Simulation summary

Task: estimate the r²SCAN+rVV10 result for In4Sb2STe8 in #12 (same cell size and shape as Bi4Sb2STe8).
Answer: calculated energy gap 0.0 eV